Relaxed structures from a DFT study of the etch step (*O)3Si(OH) + HF(g) + H2O(g) → (*O)2SiF(OH) + *OH + H2O(g) (HF breaking the Si-O back bond, with H2O as the proton's relay) on amorphous SiO2 with 4.1 OH per nm²

They can include metastable forms and reference structures, such as a clean host or a free molecule. Learned potentials proposed many of the starting structures, and made any amorphous part.

A slab (FH15O61Si29), relaxed in r2SCAN+rVV10 with the first 34 atoms held:
106
Lattice="12.0481 0 0 -0.1842 12.0409 0 0 0 27.5" pbc="T T F"
H 6.495 8.504 6
H 1.397 2.37 6.221
H 5.891 4.253 6.189
H 11.44 11.547 6.235
O 0.269 11.591 6.618
O 0.771 2.226 6.933
O 8.161 3.645 7.092
H 10.633 4.226 7.212
Si 6.606 3.958 7.436
Si 6.571 8.685 7.449
Si 0.771 0.764 7.654
O 7.192 10.182 7.743
H 2.94 4.14 7.884
Si 9.444 3.98 8.027
O 5.941 2.668 8.148
O 7.549 7.546 8.092
O 5.076 8.57 8.086
O 2.237 0.405 8.21
O 6.488 5.182 8.481
O 9.145 0.083 8.704
O 11.695 0.874 8.784
O 9.067 5.368 8.81
O 3.884 10.753 8.875
O 9.703 2.679 8.951
Si 7.654 6.183 8.968
Si 7.948 10.878 9
Si 3.326 0.06 9.347
Si 10.2 1.178 9.301
Si 4.285 9.267 9.312
O 8.806 9.659 9.647
O 2.968 8.441 9.835
O 6.863 11.426 10.101
O 5.329 9.28 10.562
O 2.308 11.819 10.685
Si 3.023 4.295 9.332
O 2.996 5.889 9.475
O 4.466 1.169 9.664
Si 5.371 2.515 9.671
O 4.397 3.755 9.986
O 1.83 3.563 10.16
O 7.315 6.42 10.533
Si 2.846 7.024 10.587
O 6.533 2.615 10.814
O 10.355 1.094 10.901
Si 9.196 9.466 11.214
O 1.414 6.781 11.31
O 11.736 3.275 11.536
O 10.684 9.99 11.491
O 4.137 7.034 11.581
Si 1.301 3.317 11.669
O 8.998 7.954 11.709
Si 7.111 11.491 11.705
O 9.048 3.179 11.779
Si 10.458 2.365 11.906
Si 4.962 8.406 11.915
O 7.98 0.859 12.035
Si 7.615 2.431 12.015
Si 7.651 7.077 11.966
Si 2.01 0.271 12.139
O 8.183 10.36 12.104
O 1.944 1.917 12.263
O 0.328 11.792 12.362
O 6.41 8.004 12.49
O 1.692 4.564 12.654
O 5.87 11.333 12.727
Si 1.184 6.12 12.786
O 3.969 9.271 12.847
Si 11.439 10.562 12.796
O 7.927 6.035 13.159
O 0.271 9.322 13.327
O 2.761 11.632 13.274
O 10.753 1.82 13.392
O 11.719 6.152 13.376
O 7.144 2.75 13.527
O 1.977 7.18 13.74
O 10.379 11.208 13.871
Si 3.375 10.282 13.964
H 1.924 2.143 14.34
Si 10.308 0.685 14.443
Si 1.18 8.463 14.373
H 7.996 10.339 14.415
Si 5.964 11.277 14.381
Si 8.242 6.443 14.719
O 9.681 7.22 14.712
O 8.774 0.941 14.823
O 7.138 10.249 14.846
Si 7.402 1.855 14.887
Si 11.175 6.642 14.858
O 2.284 9.515 14.89
O 4.578 10.69 14.939
O 6.254 0.724 14.961
H 7.002 8.287 15.155
O 1.702 2.247 15.274
H 0.859 1.777 15.418
O 7.092 7.348 15.371
O 0.12 7.82 15.414
H 1.609 3.634 15.621
O 8.408 5.086 15.599
O 11.308 0.935 15.713
F 1.494 4.593 15.862
H 9.321 4.957 15.92
O 11.088 5.397 15.89
H 7.598 3.698 16.079
H 11.953 4.965 16.059
O 7.343 2.759 16.193
H 11.146 0.474 16.538

A slab (FH15O61Si29), relaxed in r2SCAN+rVV10 with the first 34 atoms held:
106
Lattice="12.0481 0 0 -0.1842 12.0409 0 0 0 27.5" pbc="T T F"
H 6.495 8.504 6
H 1.397 2.37 6.221
H 5.891 4.253 6.189
H 11.44 11.547 6.235
O 0.269 11.591 6.618
O 0.771 2.226 6.933
O 8.161 3.645 7.092
H 10.633 4.226 7.212
Si 6.606 3.958 7.436
Si 6.571 8.685 7.449
Si 0.771 0.764 7.654
O 7.192 10.182 7.743
H 2.94 4.14 7.884
Si 9.444 3.98 8.027
O 5.941 2.668 8.148
O 7.549 7.546 8.092
O 5.076 8.57 8.086
O 2.237 0.405 8.21
O 6.488 5.182 8.481
O 9.145 0.083 8.704
O 11.695 0.874 8.784
O 9.067 5.368 8.81
O 3.884 10.753 8.875
O 9.703 2.679 8.951
Si 7.654 6.183 8.968
Si 7.948 10.878 9
Si 3.326 0.06 9.347
Si 10.2 1.178 9.301
Si 4.285 9.267 9.312
O 8.806 9.659 9.647
O 2.968 8.441 9.835
O 6.863 11.426 10.101
O 5.329 9.28 10.562
O 2.308 11.819 10.685
Si 3.011 4.294 9.331
O 3 5.891 9.465
O 4.471 1.166 9.66
Si 5.364 2.517 9.669
O 4.385 3.752 9.985
O 1.808 3.582 10.153
O 7.324 6.417 10.542
Si 2.844 7.021 10.577
O 6.531 2.63 10.805
O 10.353 1.096 10.901
Si 9.199 9.477 11.216
O 1.407 6.789 11.296
O 10.688 9.99 11.495
O 11.738 3.275 11.558
O 4.135 7.029 11.575
Si 1.307 3.309 11.673
O 8.995 7.966 11.725
Si 7.11 11.498 11.701
O 9.05 3.188 11.762
Si 10.457 2.365 11.914
Si 4.952 8.405 11.909
O 7.966 0.869 12.03
Si 7.617 2.444 11.999
Si 7.647 7.092 11.966
Si 2.014 0.282 12.143
O 8.182 10.369 12.102
O 1.958 1.914 12.22
O 0.335 11.787 12.369
O 6.4 8.006 12.494
O 1.715 4.57 12.639
O 5.861 11.333 12.716
Si 1.189 6.112 12.763
O 3.964 9.261 12.848
Si 11.441 10.566 12.805
O 7.916 6.078 13.198
O 0.258 9.313 13.341
O 2.769 11.624 13.27
O 10.712 1.821 13.403
O 11.728 6.116 13.371
O 7.151 2.774 13.513
O 1.971 7.169 13.732
O 10.374 11.202 13.873
Si 3.369 10.278 13.96
Si 1.177 8.455 14.373
Si 5.946 11.308 14.365
Si 10.312 0.673 14.466
H 8.037 10.534 14.501
Si 8.245 6.516 14.73
O 8.749 0.916 14.796
O 9.742 7.139 14.796
O 7.16 10.317 14.842
O 6.223 0.757 14.935
Si 7.406 1.856 14.858
Si 11.247 6.557 14.877
O 2.29 9.5 14.89
O 4.586 10.676 14.931
H 7.117 8.516 14.969
O 7.226 7.623 15.351
O 0.142 7.787 15.425
O 8.156 5.223 15.702
O 11.248 0.749 15.779
O 11.364 5.259 15.828
H 7.52 3.719 16.005
O 7.374 2.766 16.165
H 11.305 1.582 16.251
H 8.665 5.324 16.53
H 11.019 5.374 16.723
H 7.801 7.98 17.001
O 8.31 8.012 17.843
H 8.845 8.81 17.802
F 9.566 5.952 17.867
H 9.085 6.841 17.916

A slab (FH15O61Si29), relaxed in r2SCAN+rVV10 with the first 34 atoms held:
106
Lattice="12.0481 0 0 -0.1842 12.0409 0 0 0 27.5" pbc="T T F"
H 6.495 8.504 6
H 1.397 2.37 6.221
H 5.891 4.253 6.189
H 11.44 11.547 6.235
O 0.269 11.591 6.618
O 0.771 2.226 6.933
O 8.161 3.645 7.092
H 10.633 4.226 7.212
Si 6.606 3.958 7.436
Si 6.571 8.685 7.449
Si 0.771 0.764 7.654
O 7.192 10.182 7.743
H 2.94 4.14 7.884
Si 9.444 3.98 8.027
O 5.941 2.668 8.148
O 7.549 7.546 8.092
O 5.076 8.57 8.086
O 2.237 0.405 8.21
O 6.488 5.182 8.481
O 9.145 0.083 8.704
O 11.695 0.874 8.784
O 9.067 5.368 8.81
O 3.884 10.753 8.875
O 9.703 2.679 8.951
Si 7.654 6.183 8.968
Si 7.948 10.878 9
Si 3.326 0.06 9.347
Si 10.2 1.178 9.301
Si 4.285 9.267 9.312
O 8.806 9.659 9.647
O 2.968 8.441 9.835
O 6.863 11.426 10.101
O 5.329 9.28 10.562
O 2.308 11.819 10.685
Si 3.011 4.288 9.332
O 2.98 5.883 9.477
O 4.467 1.168 9.659
Si 5.366 2.516 9.671
O 4.388 3.753 9.984
O 1.811 3.568 10.152
O 7.314 6.414 10.535
Si 2.843 7.026 10.577
O 6.519 2.617 10.822
O 10.346 1.089 10.9
Si 9.195 9.466 11.215
O 1.395 6.832 11.29
O 11.717 3.278 11.525
O 10.683 9.977 11.51
O 4.129 7.026 11.579
Si 1.282 3.299 11.661
O 8.998 7.95 11.707
Si 7.108 11.485 11.707
O 9.033 3.181 11.758
Si 10.441 2.365 11.901
Si 4.961 8.4 11.908
O 7.964 0.855 12.042
Si 7.608 2.428 12.017
Si 7.653 7.076 11.964
Si 2.003 0.274 12.142
O 8.178 10.354 12.101
O 1.933 1.91 12.226
O 0.328 11.772 12.364
O 6.404 7.991 12.488
O 1.659 4.583 12.622
Si 1.134 6.125 12.726
O 5.865 11.311 12.729
O 3.962 9.246 12.849
Si 11.427 10.562 12.819
O 7.932 6.044 13.169
O 11.672 6.176 13.32
O 2.75 11.607 13.272
O 10.719 1.838 13.389
O 0.25 9.302 13.354
O 7.159 2.748 13.538
O 1.952 7.112 13.758
O 10.375 11.215 13.886
Si 3.368 10.267 13.959
Si 1.163 8.437 14.378
Si 5.962 11.265 14.382
Si 10.354 0.701 14.479
H 8.032 10.425 14.591
Si 8.217 6.461 14.73
O 8.799 0.941 14.846
Si 11.155 6.609 14.827
O 9.669 7.216 14.754
Si 7.426 1.838 14.89
O 2.297 9.46 14.886
O 7.126 10.233 14.863
O 4.573 10.674 14.934
O 6.269 0.711 14.956
H 2.919 5.579 14.965
H 7.007 8.326 15.142
H 1.759 3.902 15.445
O 2.988 4.694 15.351
O 7.06 7.38 15.353
O 0.127 7.748 15.42
F 0.893 3.426 15.498
O 8.347 5.116 15.635
O 11.343 0.852 15.742
H 11.751 4.605 15.725
H 11.88 1.649 15.804
O 11.076 5.307 15.789
H 9.269 4.947 15.906
H 7.573 3.693 16.071
H 3.532 4.772 16.141
O 7.318 2.756 16.19

A slab (FH15O61Si29), relaxed in r2SCAN+rVV10 with the first 34 atoms held:
106
Lattice="12.0481 0 0 -0.1842 12.0409 0 0 0 27.5" pbc="T T F"
H 6.495 8.504 6
H 1.397 2.37 6.221
H 5.891 4.253 6.189
H 11.44 11.547 6.235
O 0.269 11.591 6.618
O 0.771 2.226 6.933
O 8.161 3.645 7.092
H 10.633 4.226 7.212
Si 6.606 3.958 7.436
Si 6.571 8.685 7.449
Si 0.771 0.764 7.654
O 7.192 10.182 7.743
H 2.94 4.14 7.884
Si 9.444 3.98 8.027
O 5.941 2.668 8.148
O 7.549 7.546 8.092
O 5.076 8.57 8.086
O 2.237 0.405 8.21
O 6.488 5.182 8.481
O 9.145 0.083 8.704
O 11.695 0.874 8.784
O 9.067 5.368 8.81
O 3.884 10.753 8.875
O 9.703 2.679 8.951
Si 7.654 6.183 8.968
Si 7.948 10.878 9
Si 3.326 0.06 9.347
Si 10.2 1.178 9.301
Si 4.285 9.267 9.312
O 8.806 9.659 9.647
O 2.968 8.441 9.835
O 6.863 11.426 10.101
O 5.329 9.28 10.562
O 2.308 11.819 10.685
Si 3.011 4.294 9.332
O 2.996 5.89 9.471
O 4.471 1.165 9.661
Si 5.366 2.517 9.671
O 4.385 3.751 9.986
O 1.807 3.582 10.154
O 7.308 6.424 10.533
Si 2.844 7.023 10.582
O 6.529 2.628 10.813
O 10.353 1.095 10.901
Si 9.205 9.475 11.212
O 1.41 6.791 11.308
O 10.696 9.982 11.491
O 11.736 3.275 11.563
O 4.136 7.033 11.579
Si 1.305 3.308 11.674
O 8.996 7.96 11.708
Si 7.114 11.491 11.704
O 9.049 3.181 11.776
Si 10.458 2.359 11.919
Si 4.954 8.408 11.911
O 7.967 0.863 12.033
Si 7.615 2.437 12.009
Si 7.644 7.097 11.953
Si 2.015 0.282 12.143
O 8.191 10.365 12.101
O 1.956 1.913 12.22
O 0.34 11.78 12.368
O 6.403 8.01 12.499
O 1.717 4.566 12.643
O 5.877 11.317 12.731
Si 1.195 6.109 12.774
O 3.964 9.264 12.85
Si 11.446 10.558 12.802
O 7.917 6.062 13.16
O 0.265 9.304 13.334
O 2.774 11.629 13.27
O 10.721 1.812 13.406
O 11.736 6.103 13.39
O 7.149 2.757 13.527
O 1.976 7.166 13.744
O 10.38 11.193 13.869
Si 3.373 10.284 13.961
Si 1.186 8.459 14.375
Si 5.963 11.276 14.382
Si 10.325 0.661 14.47
H 8.029 10.425 14.543
Si 8.285 6.466 14.693
O 9.728 7.216 14.691
O 8.769 0.924 14.813
Si 7.413 1.844 14.874
Si 11.219 6.612 14.862
O 2.292 9.507 14.891
O 7.137 10.246 14.866
O 4.584 10.675 14.939
O 6.253 0.724 14.957
H 7.039 8.331 15.085
O 7.184 7.422 15.406
O 0.145 7.797 15.429
O 8.389 5.137 15.621
O 11.274 0.728 15.774
H 9.312 4.906 15.829
O 11.181 5.337 15.868
H 7.564 3.699 16.07
O 7.365 2.752 16.185
H 11.295 1.533 16.294
H 11.006 5.586 16.802
H 7.664 7.44 17.164
O 8.09 7.401 18.044
H 9.352 6.652 18.104
F 10.205 6.157 18.163
H 8.177 8.311 18.341

A slab (FH13O60Si29), relaxed in r2SCAN+rVV10 with the first 34 atoms held:
103
Lattice="12.0481 0 0 -0.1842 12.0409 0 0 0 27.5" pbc="T T F"
H 6.495 8.504 6
H 1.397 2.37 6.221
H 5.891 4.253 6.189
H 11.44 11.547 6.235
O 0.269 11.591 6.618
O 0.771 2.226 6.933
O 8.161 3.645 7.092
H 10.633 4.226 7.212
Si 6.606 3.958 7.436
Si 6.571 8.685 7.449
Si 0.771 0.764 7.654
O 7.192 10.182 7.743
H 2.94 4.14 7.884
Si 9.444 3.98 8.027
O 5.941 2.668 8.148
O 7.549 7.546 8.092
O 5.076 8.57 8.086
O 2.237 0.405 8.21
O 6.488 5.182 8.481
O 9.145 0.083 8.704
O 11.695 0.874 8.784
O 9.067 5.368 8.81
O 3.884 10.753 8.875
O 9.703 2.679 8.951
Si 7.654 6.183 8.968
Si 7.948 10.878 9
Si 3.326 0.06 9.347
Si 10.2 1.178 9.301
Si 4.285 9.267 9.312
O 8.806 9.659 9.647
O 2.968 8.441 9.835
O 6.863 11.426 10.101
O 5.329 9.28 10.562
O 2.308 11.819 10.685
Si 2.988 4.281 9.336
O 2.911 5.87 9.509
O 4.462 1.171 9.656
Si 5.353 2.521 9.661
O 4.373 3.757 9.979
O 1.794 3.534 10.148
O 7.367 6.423 10.544
Si 2.895 7.031 10.601
O 6.523 2.629 10.784
O 10.32 1.069 10.905
Si 9.192 9.495 11.206
O 1.512 6.934 11.415
O 10.664 10.074 11.425
O 11.698 3.232 11.516
O 4.233 6.989 11.521
Si 1.272 3.273 11.664
O 9.065 7.974 11.691
Si 7.078 11.474 11.722
O 9.022 3.168 11.767
H 10.966 5.515 11.793
Si 10.419 2.33 11.92
Si 5.026 8.369 11.904
Si 7.577 2.433 11.999
Si 7.74 7.085 11.974
Si 1.985 0.255 12.139
O 7.922 0.859 12.058
O 8.148 10.339 12.096
O 1.934 1.896 12.238
O 0.296 11.802 12.363
O 6.46 7.946 12.51
O 1.59 4.577 12.61
O 11.346 5.939 12.57
Si 0.92 6.079 12.652
O 5.838 11.295 12.746
Si 11.334 10.632 12.777
O 3.992 9.16 12.853
O 8.141 6.036 13.122
O 2.698 11.519 13.236
O 10.694 1.858 13.431
O 0.005 9.335 13.406
O 7.055 2.807 13.48
O 10.245 11.298 13.783
Si 3.308 10.172 13.921
H 10.573 4.773 14.048
O 1.198 6.963 13.977
Si 5.875 11.283 14.414
Si 10.191 0.716 14.463
Si 0.846 8.476 14.484
Si 8.836 5.957 14.592
O 9.849 4.701 14.683
O 8.662 1.043 14.826
O 2.2 9.322 14.751
O 6.139 0.772 14.921
Si 7.277 1.918 14.851
O 9.557 7.38 14.93
O 4.463 10.674 14.914
O 6.984 10.276 14.99
H 7.931 10.417 15.082
O 7.71 5.591 15.717
O 11.085 0.637 15.818
O -0.091 8.319 15.793
H 7.02 6.231 15.905
H 7.366 3.82 16.035
O 7.196 2.868 16.131
Si 10.359 8.214 16.063
O 9.689 9.687 16.149
H 10.261 10.439 16.336
H 10.98 1.337 16.467
F 10.191 7.459 17.435

A slab (FH13O60Si29), relaxed in r2SCAN+rVV10 with the first 34 atoms held:
103
Lattice="12.0481 0 0 -0.1842 12.0409 0 0 0 27.5" pbc="T T F"
H 6.495 8.504 6
H 1.397 2.37 6.221
H 5.891 4.253 6.189
H 11.44 11.547 6.235
O 0.269 11.591 6.618
O 0.771 2.226 6.933
O 8.161 3.645 7.092
H 10.633 4.226 7.212
Si 6.606 3.958 7.436
Si 6.571 8.685 7.449
Si 0.771 0.764 7.654
O 7.192 10.182 7.743
H 2.94 4.14 7.884
Si 9.444 3.98 8.027
O 5.941 2.668 8.148
O 7.549 7.546 8.092
O 5.076 8.57 8.086
O 2.237 0.405 8.21
O 6.488 5.182 8.481
O 9.145 0.083 8.704
O 11.695 0.874 8.784
O 9.067 5.368 8.81
O 3.884 10.753 8.875
O 9.703 2.679 8.951
Si 7.654 6.183 8.968
Si 7.948 10.878 9
Si 3.326 0.06 9.347
Si 10.2 1.178 9.301
Si 4.285 9.267 9.312
O 8.806 9.659 9.647
O 2.968 8.441 9.835
O 6.863 11.426 10.101
O 5.329 9.28 10.562
O 2.308 11.819 10.685
Si 2.981 4.281 9.34
O 2.879 5.868 9.524
O 4.458 1.174 9.655
Si 5.348 2.525 9.66
O 4.381 3.772 9.97
O 1.812 3.516 10.16
O 7.376 6.417 10.553
Si 2.897 7.032 10.612
O 6.507 2.61 10.797
O 10.286 1.054 10.906
Si 9.204 9.497 11.203
O 10.67 10.075 11.445
O 11.698 3.164 11.467
O 1.553 6.982 11.476
O 4.267 6.975 11.492
Si 1.247 3.27 11.665
O 9.087 7.969 11.704
Si 7.076 11.471 11.709
O 8.997 3.158 11.768
Si 10.402 2.333 11.912
Si 5.028 8.361 11.889
Si 7.566 2.419 12.007
Si 7.739 7.084 11.972
Si 2.003 0.261 12.15
O 7.912 0.842 12.073
O 8.143 10.326 12.1
O 1.936 1.897 12.249
O 11.325 5.932 12.408
H 10.763 6.714 12.366
O 0.328 11.771 12.42
O 6.479 7.984 12.493
O 1.506 4.586 12.61
Si 0.862 6.097 12.649
O 5.827 11.276 12.721
O 3.991 9.141 12.839
Si 11.333 10.625 12.812
O 8.121 6.108 13.199
O 2.759 11.532 13.232
O 10.664 1.859 13.426
O -0.037 9.305 13.445
O 7.043 2.764 13.497
O 10.218 11.28 13.801
Si 3.327 10.162 13.907
O 1.163 6.962 14.002
H 7.927 10.384 14.355
Si 5.879 11.256 14.376
Si 10.209 0.725 14.478
Si 0.859 8.475 14.507
O 2.206 9.34 14.732
O 8.661 0.998 14.83
Si 8.407 6.505 14.755
O 9.771 7.413 14.848
O 6.138 0.717 14.935
Si 7.277 1.869 14.859
O 7.11 10.284 14.862
O 4.513 10.595 14.914
H 6.957 8.203 15.107
O 7.19 7.323 15.433
O 8.617 5.112 15.574
O 11.164 0.85 15.774
O -0.008 8.385 15.874
H 7.521 3.713 16.023
O 7.16 2.819 16.14
Si 10.465 8.154 16.12
H 9.226 5.157 16.319
H 11.118 0.141 16.421
H 8.834 9.647 16.506
O 9.795 9.587 16.458
F 10.297 7.156 17.342

A slab (FH13O60Si29), relaxed in r2SCAN+rVV10 with the first 34 atoms held:
103
Lattice="12.0481 0 0 -0.1842 12.0409 0 0 0 27.5" pbc="T T F"
H 6.495 8.504 6
H 1.397 2.37 6.221
H 5.891 4.253 6.189
H 11.44 11.547 6.235
O 0.269 11.591 6.618
O 0.771 2.226 6.933
O 8.161 3.645 7.092
H 10.633 4.226 7.212
Si 6.606 3.958 7.436
Si 6.571 8.685 7.449
Si 0.771 0.764 7.654
O 7.192 10.182 7.743
H 2.94 4.14 7.884
Si 9.444 3.98 8.027
O 5.941 2.668 8.148
O 7.549 7.546 8.092
O 5.076 8.57 8.086
O 2.237 0.405 8.21
O 6.488 5.182 8.481
O 9.145 0.083 8.704
O 11.695 0.874 8.784
O 9.067 5.368 8.81
O 3.884 10.753 8.875
O 9.703 2.679 8.951
Si 7.654 6.183 8.968
Si 7.948 10.878 9
Si 3.326 0.06 9.347
Si 10.2 1.178 9.301
Si 4.285 9.267 9.312
O 8.806 9.659 9.647
O 2.968 8.441 9.835
O 6.863 11.426 10.101
O 5.329 9.28 10.562
O 2.308 11.819 10.685
Si 3.009 4.29 9.336
O 2.951 5.882 9.513
O 4.472 1.169 9.664
Si 5.369 2.519 9.67
O 4.391 3.757 9.986
O 1.813 3.538 10.136
O 7.245 6.482 10.491
Si 2.812 7.035 10.606
O 6.558 2.633 10.791
O 10.373 1.095 10.9
Si 9.197 9.455 11.22
O 1.374 6.801 11.354
O 11.746 3.308 11.572
O 4.105 7.053 11.601
O 10.687 9.942 11.553
Si 1.321 3.306 11.666
O 8.971 7.938 11.701
Si 7.117 11.5 11.705
O 9.083 3.177 11.837
Si 10.5 2.343 11.925
Si 7.61 7.087 11.932
Si 4.953 8.417 11.921
O 7.989 0.871 12.028
Si 7.62 2.44 12.007
O 8.178 10.355 12.1
Si 2.017 0.266 12.15
O 1.915 1.894 12.221
O 0.379 11.685 12.417
O 6.388 7.988 12.527
O 1.794 4.569 12.602
O 5.889 11.353 12.739
Si 1.262 6.1 12.833
O 3.993 9.301 12.859
Si 11.414 10.529 12.878
O 7.846 5.882 12.96
O 2.833 11.682 13.261
O 10.794 1.797 13.401
O 7.111 2.798 13.498
O 0.143 9.26 13.521
H 9.482 4.132 13.642
O 11.923 5.966 13.72
O 2.043 7.24 13.719
O 10.343 11.233 13.89
Si 3.426 10.342 13.962
H 7.92 10.164 14.253
Si 1.234 8.486 14.435
Si 6.012 11.327 14.396
Si 10.315 0.701 14.497
O 9.412 4.535 14.517
Si 8.444 5.835 14.465
O 9.09 7.317 14.673
O 8.792 1.096 14.833
Si 7.396 1.936 14.882
O 2.319 9.585 14.875
O 7.219 10.373 14.879
O 6.265 0.786 14.958
O 4.62 10.735 14.953
Si 0.028 6.176 15.348
O 7.323 5.55 15.623
H 9.345 7.576 15.562
O 0.435 7.734 15.638
O 11.256 0.75 15.809
O 1.139 5.093 15.803
H 6.701 6.248 15.836
H 7.271 3.828 16.074
O 7.289 2.863 16.176
F 10.792 5.96 16.24
H 11.2 1.53 16.365
H 1.458 5.093 16.707
